Calculated properties

Within rev-vdW-DF2, a vacancy of S beside a vacancy of S across the layer in free-standing monolayer 2H-WS2 (remark: such values missed their lab check) is found to have an E(0/−) - E$_{VBM}$ of 1.66 eV, an E$_{CBM}$ - E(0/−) of 0.20 eV and a vacuum-aligned ε(0/-1) of -4.27 eV.
the reaction SiBr* → Br* + Si* on Si-terminated HfSi(210) (axes b < c < a) was studied in harmonic transition-state theory on r2SCAN+rVV10//rev-vdW-DF2 (remark: the same calculation in rev-vdW-DF2 missed its lab check on barriers), where its log10(k$_{f}$/s⁻¹) at 200 °C equals 11.4, its log10(k$_{f}$/s⁻¹) at 300 °C equals 11.6, its log10(k$_{f}$/s⁻¹) at 400 °C equals 11.8 and its log10 of the backward rate constant in site⁻¹ s⁻¹ at 300 °C and unit coverages equals 6.6.
an isolated slab with 8 metal-atom layers built from bulk P21/c HfO$_{2}$ in the (011) orientation (HF coverage of 3 per 37 Å² on each side) was studied in r2SCAN+rVV10 (remark: not checked against measurements; sensitive to the arrangement of H; the k-mesh can miss a band edge), where its ionization energy averaged over both surfaces equals 7.87 eV, its electron affinity averaged over both surfaces equals 3.10 eV and its theoretical VBM–CBM gap (counting any surface states) equals 4.76 eV.
nitrogen substituting for oxygen in amorphous indium gallium zinc oxide (In:Ga:Zn = 2:1:2) (charge +1, as N bonded to an O, with O bonded to Ga at 1.84 Å, Zn at 2.03 Å, and N bonded to Zn at 1.89 Å, In at 2.23 Å, In at 2.23 Å) was studied in r²SCAN (remark: a learned potential made the glass), where its d_O-N equals 1.527 angstrom, its highest defect-mode frequency in the harmonic, fixed-host approximation equals 771 cm^-1, its Bader charge of that O equals -0.91 e and its Bader charge of that N equals -0.86 e.
Within DD-RSH-CAM, substitutional Cu on the In site in w-indium mononitride (remark: an unsure finite-size correction; less sure for a partly filled d or f shell; this method missed its lab check) is found to have an E(2+/0) - E$_{VBM}$ of 0.61 eV and an E$_{CBM}$ - E(2+/0) of 0.07 eV.
Within ωB97X-D3(BJ), gaseous Mo(NH2NH)F5 is found to have an electric dipole moment of 6.46 D.
Within ωB97M-V/SMD//B3LYP-D4, Si-O hydrolysis aided by F⁻ (aqueous, SiO$_{2}$ modeled as the cluster Si(OSiH$_{3}$)$_{2}$(OH)-OSiH$_{3}$) (3 additional explicit H₂O, etchant at 1 mol L⁻¹, associative reaction path) (remark: this method missed its lab check) is found to have a Gibbs energy change ΔG for forming the prereaction complex from the separated reactants at 25 °C of 20.8 kJ mol⁻¹, a G(TS1) − G(separated reactants) for Si–O formation at 25 °C of 55.5 kJ mol⁻¹, a G(first intermediate, adduct) − G(separated reactants) at 25 °C of 51.0 kJ mol⁻¹, a ΔG(separated reactants → TS2) at 25 °C with 2 H transfers in TS2 of 70.1 kJ mol⁻¹, a ΔG(IM2) relative to isolated reactants (adduct, T = 25 °C) of 59.2 kJ mol⁻¹ and a Gibbs free energy of the third intermediate (adduct) relative to the separated reactants at 25 °C of 62.4 kJ mol⁻¹.
the abstraction reaction AlH(CH$_{3}$)$_{2}$ + Cl → Al(CH$_{3}$)$_{2}$ + HCl in the gas phase was studied in ωB97M-V//ωB97X-D3(BJ), where its ΔH of reaction at 298 K equals -67.8 kJ mol⁻¹, its ΔG of reaction at 100 °C and 1 bar equals -73.6 kJ mol⁻¹, its ΔG of reaction at 200 °C and 1 bar equals -75.3 kJ mol⁻¹, its ΔG of reaction at 300 °C and 1 bar equals -76.8 kJ mol⁻¹ and its ΔG of reaction at 400 °C and 1 bar equals -78.2 kJ mol⁻¹.
gaseous Ge(OH)(OiPr) (name: hydroxo(isopropoxo)germanium) was studied in binary-encounter-Bethe (BEB) theory on Hartree-Fock orbitals with an ωB97M-V threshold (remark: not checked against measurements), where its Maxwellian EII rate coefficient at kT_e = 2 eV equals 2.3e-16 m³/s, its Maxwellian EII rate coefficient at kT_e = 3 eV equals 2.1e-15 m³/s, its Maxwellian EII rate coefficient at kT_e = 5 eV equals 1.5e-14 m³/s and its Maxwellian EII rate coefficient at kT_e = 10 eV equals 8.6e-14 m³/s.
H_i near the interfaces of HfO$_{2}$ with a SiO$_{2}$ interlayer on Si(110) (2.3 Å into the amorphous HfO2 from interface 3, the second interface of SiO2 with HfO2, bonded to 1 O at charge +1, bonded to 3 Hf at charge -1) was studied in HISS (remark: one site in one model; shallow levels aren't counted; its depth differs with its charge), where its Fermi-level-independent charge state within the band gap of Si equals 1 e.
a Ta vacancy in a stack of monoclinic HfO2(001) between TaC(001) electrodes (interface 1, first electrode layer from the oxide, 5 carbon and 1 oxygen neighbours, N = 7.5×10¹³ cm⁻²) was studied in HSE06 (remark: one site in one model; a hybrid's energy for a metal is a doubtful reference; not checked against measurements), where its formation energy at the electrode's Fermi level (against bcc Ta) equals 4.22 eV.
Hf on In's site next to a vacancy of O in InGaZnO4 (space group P2/m) (with its cations ordered, on the In site with 6 O neighbours at a mean 2.19 Å and the O site with 1 Ga + 3 In neighbours at a mean 2.15 Å, net spin 0 μB at charge +3 and 1 μB at charge +2) was studied in DD-r2SCAN (remark: one charge is never the lowest (negative U); the pair isn't bound at some charges; such values missed their lab check), where its vertical photoionization energy for electron emission from charge state +2 equals 1.94 eV and its vertical transition energy for radiative hole capture, initial charge state +2 equals 2.14 eV.
Within transition-state theory on r2SCAN+rVV10, the reaction BuPO3H2 → C4H10O3P* + H* (by C-H scission; BuPO3H2 = butylphosphonic acid) on clean cobalt (0001) surface (1.47 nm² supercell, gas pressure 10 Pa) (remark: this method missed its lab check on sticking probabilities; assumes that the H is carried off; with estimated vibrations) is found to have a lg(r$_{net}$ / s⁻¹) per site, competing pathways excluded, T = 150 °C of 0.2, a lg(r$_{net}$ / s⁻¹) per site, competing pathways excluded, T = 250 °C of 2.6, a lg(r$_{net}$ / s⁻¹) per site, competing pathways excluded, T = 350 °C of 3.2 and a lg(r$_{net}$ / s⁻¹) per site, competing pathways excluded, T = 450 °C of 2.6.
the decomposition of surface-bound CH$_{3}$CH$_{2}$OH to surface-bound CH$_{2}$CH$_{2}$OH and hydrogen adatom on Ir(111) was studied in harmonic transition-state theory on RPBE//rev-vdW-DF2, where its log10(k$_{f}$/s⁻¹) at 200 °C equals 3.5, its log10(k$_{f}$/s⁻¹) at 300 °C equals 5.0, its log10(k$_{f}$/s⁻¹) at 400 °C equals 6.0, its log10 of the backward rate constant in site⁻¹ s⁻¹ at 300 °C and unit coverages equals 6.0 and its log10 of the reactive uptake coefficient per gas-surface collision at T = 300 °C equals -12.4.
Within r2SCAN+rVV10, a 4-atom Co cluster on bare TiN(111), ending in Ti (lowest form found, unreacted with the surface) (remark: this method missed its lab check; the slab's magnetism may be an artefact; the reference is hcp Co, though this method puts fcc lower) is found to have an energy per atom above the bulk-metal reference of 0.40 eV.
Within ωB97X-D3(BJ), the ligand redistribution Ir(CH$_{2}$CHCH$_{2}$)(CO)$_{3}$(g) + SiH$_{2}$Cl$_{2}$(g) → IrCl(CO)$_{3}$(g) + SiH$_{2}$ClCH$_{2}$CHCH$_{2}$(g) is found to have a first reactant's reacting Ir–C bond length of 2.13 angstrom, an Ir–C Mayer bond order in the first reactant (reacting bond) of 1.79, a Hirshfeld charge of Ir in the first reactant of 0.07 e, a bond distance d(Si–Cl) (reactant 2, reacting bond) of 2.04 angstrom, a Mayer bond order of the reacting Si-Cl bond in the second reactant of 1.18 and a q(Si) (Hirshfeld, second reactant) of 0.35 e.
Within ωB97M-V//ωB97X-D3(BJ), gaseous W(NH2) (name: amidotungsten) (remark: a ground state's spin is unsure) is found to have a proportion of W 6s character in the vertically ionised molecular orbital of 83 %, a proportion of W 5d character in the vertically ionised molecular orbital of 12 % and an RMS radius of the vertically ionized orbital of 1.9 angstrom.
Within DD-PBE0, oxygen vacancy in amorphous In$_{2}$O$_{3}$ (Δμ = 0 relative to ½O$_{2}$, E$_{F}$ = CBM, sample 1 with 180 atoms) (remark: a learned potential made the glass; not checked against measurements; corrected for the glass's own relaxation; a lower path may be missing) is found to have an E$_{f}$ + E$_{m}$ (lowest formation energy, long-range migration barrier), q = +2 of 2.47 eV.
Within HSE06, (Zn, Si)-codoped w-Al$_{0.67}$Sc$_{0.33}$N with Zn on 8.33% and Si on 8.33% of cation sites (0 GPa, Al$_{24}$Sc$_{16}$Si$_{4}$Zn$_{4}$N$_{48}$ quasirandom supercell, single configuration, one polar domain) (remark: the same calculation in r2SCAN+rVV10 missed its lab check) is found to have a piezoelectric charge constant d33 of 21.9 pm/V, a piezoelectric charge constant d31 of -7.9 pm/V, a piezoelectric charge constant d15 of -2.7 pm/V and an effective thin-film piezoelectric constant d33,f, clamped in plane, along c of 11.97 pm/V.
Within scalar-relativistic CCSD(T), a pair of neutral Ar and Cs atoms in vacuum (state: lowest found, energy reference: free atoms) (remark: not checked against measurements) is found to have an interatomic potential at 1.5 Å of 37.18 eV, an interatomic potential at 1.6 Å of 27.53 eV, an interatomic potential at 1.8 Å of 15.17 eV, an interatomic potential at 2 Å of 8.284 eV, an interatomic potential at 2.2 Å of 4.436 eV and an interatomic potential at 2.4 Å of 2.326 eV.
NH$_{3}$ on the (111) surface of nickel was studied in r2SCAN+rVV10//rev-vdW-DF2 (remark: the same calculation in rev-vdW-DF2 missed its lab check), where its binding energy to the surface (negative if bound) equals -1.05 eV.
C2H2 adsorbed on bare CoSi2(111), ending in a Si-Co-Si trilayer (coverage 0.91 per nm², intact) was studied in r2SCAN+rVV10, where its E$_{def}$,surf equals 0.21 eV, its adsorbate contribution to the deformation energy equals 3.48 eV, its interaction energy of the deformed adsorbate and surface equals -6.62 eV, its E$_{ads}$,nl (nonlocal dispersion part of the adsorption energy) equals -0.23 eV, its adsorption-induced change in zero-point energy equals 0.11 eV and its highest-frequency harmonic mode of the adsorbate equals 3060 cm^-1.
Ti(NEtMe)4 adsorbed on α-cristobalite SiO2(101) with 4.9 single silanols per nm² (intact molecule, surface coverage 0.61 nm^-2) was studied in r2SCAN+rVV10 (remark: at best metastable, as a reacted form is lower in r2SCAN+rVV10), where its d$_{min}$(H···N) for O-H···N hydrogen bonds donated by the surface equals 1.73 angstrom, its largest-magnitude change in Ti-N bond length on adsorption (signed) equals 0.060 angstrom and its largest-magnitude change in C-N bond length on adsorption (signed) equals 0.021 angstrom.
A Ga atom (bonded to 4 O; to 5 O without the defect; 2.35 Å from the defect) at an O vacancy (charge 0; the missing O was bonded to 2 In and 1 Ga; nearest metals In at 1.7 Å, In at 1.8 Å, Ga at 2.4 Å, In at 3.0 Å and Ga at 3.4 Å) in amorphous indium gallium zinc oxide with an atomic ratio of In:Ga:Zn = 3:2:1 was studied in r²SCAN (remark: such values missed their lab check; a learned potential made the glass), where its ⁷¹Ga NMR quadrupolar coupling parameter C_Q equals -12.5 MHz and its EFG asymmetry parameter η equals 0.78.
An F atom (bonded to Zr of the surface) of reacted hexafluorobutadiene (split into C4F4 (on O and Zr) and 2 × F (on Zr)) on clean (-111)-oriented monoclinic ZrO$_{2}$ surface (θ = 0.75 nm⁻²) was studied in HSE06 ΔSCF on r2SCAN+rVV10 geometries (remark: not checked against measurements; other products may be lower), where its F 1s core-level binding energy shift ΔE$_{B}$ referenced to F in the 1.31 Å F–C bond of the free C$_{4}$F$_{6}$ molecule equals -6.09 eV.
MoCl5 adsorbed on a full inhibitor layer of pivalic acid (bound by tBuCOOH + NH2* → C5H9O2* + NH3; 3.4 per nm²) on amorphous Si$_{3}$N$_{4}$ with 4.3 NH$_{2}$ and 4.3 NH per 100 Å² of surface (surface cell area 1.16 nm²) was studied in optB88-vdW//r2SCAN+rVV10 (remark: not checked against measurements; one patch of a glass that a learned potential made; the slab has a lower form), where its adsorption energy of the intact molecule, negative when bound equals -0.70 eV.
interstitial H in the Cu(111) subsurface (H coverage 9.9 atoms/nm² (5 per cell), most weakly bound atom at its most stable subsurface site within 2.15 Å of the surface, the rest staying adsorbed) was studied in rev-vdW-DF2, where its Δz of H from the topmost clean-surface atoms (positive outward) equals -0.97 angstrom, its shortest d(H–Cu) equals 1.83 angstrom, its r(H···H) to the closest other H in the layer equals 2.52 angstrom and its partial charge on H from Bader analysis equals -0.23 e.
Within r²SCAN, molybdenum at the Σ7 (21-30)[0001] symmetric tilt grain boundary in hcp ruthenium (solute at its minimum-energy site, area per solute 0.61 nm²) is found to have a distance from the Mo solute to the nearest Ru atom of 2.64 angstrom, a net atomic charge of the Mo solute (Bader) of 0.82 e, a magnetic moment of the Mo solute (Hirshfeld) of 0.00 Bohr magnetons and an atomic volume of the Mo solute (Voronoi) of 16.6 Å³.
gaseous GaO(OH) (name: hydroxooxogallium) was studied in ωB97M-V//ωB97X-D3(BJ), where its ΔE$_{relax}$ (cation, neutral geometry → cation geometry) equals -0.22 eV and its ΔE$_{relax}$ (anion, neutral geometry → anion geometry) equals -0.75 eV.
a pair of neutral N and Cd atoms in vacuum (lowest electronic state identified) was studied in scalar-relativistic r2SCAN, where its HOMO energy at 0.45 Å equals -5.99 eV, its HOMO energy at 0.5 Å equals -5.53 eV, its HOMO energy at 0.6 Å equals -5.34 eV, its HOMO energy at 0.7 Å equals -5.40 eV, its HOMO energy at 0.8 Å equals -5.50 eV and its HOMO energy at 0.9 Å equals -5.63 eV.
Within r²SCAN, a Si dangling bond (backed by three Si, a centre of the Pb family) near the interface of (001) silicon with a SiO$_{2}$ overlayer (0.9 Å into the Si from interface 1, total charge +1, reaction: Si-H + H on an anion → bare Si + H2) (remark: one path at one site in one model; the H2 is bound to the site; may include a change elsewhere in the stack; the reactants have a lower arrangement; the same calculation in HSE06 missed its lab check) is found to have a forward energy barrier of 0.81 eV and an energy change of the reaction (products minus reactants) of 0.41 eV.
A vacancy–O defect pair ($\mathrm{Va_{Si}}$–$\mathrm{O_{C}}$) in 4H-carborundum (4H polytype, charge 0, spin 1, on the hexagonal site of C and the quasi-cubic site of Si, about Cs symmetry, nucleus: Si with 4 C at 1.82 to 1.90 Å, 1.82 Å from the atom with the most spin, mean of 2 alike, the lower in isotropic coupling's size of 2 such) was studied in HSE06 (remark: the isotropic part lacks core polarization), where its isotropic HFCC of ²⁹Si equals 12.4 MHz and its silicon-29 dipolar hyperfine coupling constant (A∥ − A$_{iso}$)/2 equals -0.39 MHz.